r2SCAN+rVV10 predicts that a (10$\bar{1}$1)-oriented CuNi$_2$Co$_2$ surface [R$\bar{3}$m] (8.5 Å slab) has a net magnetic moment μ of 1.0 μB per atom.

DFT (PBE) predicts that a (100)-oriented FeCo surface [Cmmm] (4.2 Å slab) has a net magnetic moment μ of 2.3 μB per atom.

DFT (PBEsol) gives a (001)-oriented film of MnSe (thickness ~8 Å, Zn replacing the outermost Mn atoms) a net magnetic moment μ of 0.7 μB per atom.

DFT (PBEsol) gives the (100) surface of rutile VO2 [P42/mnm] (6.8 Å film) a net magnetic moment μ of 0.3 μB per atom.

vdW-DF-cx predicts that a (0001)-oriented BiAlV surface [P3$_1$12] (7.2 Å slab) has a net magnetic moment μ of 0.7 μB per atom.

DFT (PBE) gives a (100)-oriented NbTiO$_4$ surface [I$\bar{4}$m2] (3.9 Å slab) a net magnetic moment μ of 0.0 μB per atom.

DFT (PBE) predicts that CoPd$_2$Ni [P$\bar{6}$m2] has a net magnetic moment μ of 0.8 μB per atom.

r2SCAN+rVV10 gives Pd$_2$Co$_5$ [C2/m] a net magnetic moment μ of 1.4 μB per atom.

DFT (PBE) predicts that a (11$\bar{2}$0)-oriented NiPd surface [P$\bar{6}$m2] (5.4 Å slab) has a net magnetic moment μ of 0.6 μB per atom.

AM05 gives a (001)-oriented α-VSr$_2$O$_4$ surface (12.6 Å slab) a net magnetic moment μ of 0.1 μB per atom.

optB86b-vdW gives a (110)-oriented film of FeNi (film thickness ~9 Å, {100}-oriented with respect to the parent cubic axes) a net magnetic moment μ of 1.7 μB per atom.

DFT (PBEsol) gives a (001)-oriented VHfO$_4$ surface [P2$_1$/c] (10.2 Å slab) a net magnetic moment μ of 0.2 μB per atom.

r2SCAN+rVV10 gives an atomically thin sheet of CdI2-type VTe$_2$ (2 monolayers) a net magnetic moment μ of 0.4 μB per atom.

DFT (PBE) predicts that B2 HfCo [Pm-3m] (remark: doubtful) has a net magnetic moment μ of 0.5 μB per atom.

r2SCAN meta-GGA gives a (101)-oriented Co$_2$SrAs$_2$ surface [I4/mmm] (3.8 Å slab) a net magnetic moment μ of 0.7 μB per atom.

DFT (PBE) predicts that a (11$\bar{2}$0)-oriented CuCo surface [P$\bar{6}$m2] (4.9 Å slab) has a net magnetic moment μ of 0.8 μB per atom.

DFT-LDA predicts that a (110)-oriented L21 SnCo$_2$V surface (8.4 Å slab) has a net magnetic moment μ of 0.2 μB per atom.

DFT (PBE) gives an atomically thin sheet of PtMnSe$_3$S a net magnetic moment μ of 0.5 μB per atom.

optB88-vdW predicts that B27 FeB has a net magnetic moment μ of 0.6 μB per atom. As measured, it has a saturation moment per atom of 0.56 μB (FeB type, bulk magnetic measurements).

DFT (PBE) predicts that AlB2-type CrB$_2$ has a net magnetic moment μ of 0.3 μB per atom.

DFT (PBEsol) predicts that the (11-20) surface of CrMnTe2 [P-3m1] (4.1 Å film) has a net magnetic moment μ of 1.9 μB per atom.

DFT (PBE) gives a (110)-oriented Ni$_2$PdPt surface [Pmmm] (6.5 Å slab) a net magnetic moment μ of 0.6 μB per atom.

DFT (PBE) gives FeTlCs$_2$F$_6$ [Fm$\bar{3}$m] a net magnetic moment μ of 0.5 μB per atom.

r2SCAN meta-GGA gives Co$_3$Mn$_3$AsP$_2$ [P$\bar{6}$2m] a net magnetic moment μ of 1.1 μB per atom.